First-principles data

Calculations on Co2ZrGe2 in I4/mmm (+1.6% biaxial strain in the (110) plane, other dimensions held) with optB88-vdW yield a density of states N(E) averaged over approximately EF ± 0.2 eV of 0.676 states/eV per atom.